When an atomically thin sheet of ZrSnS₂Se₂ (Pm) (3-layer stack) is calculated with PBE+D3(BJ), the energy of cleavage is 0.38 J m⁻².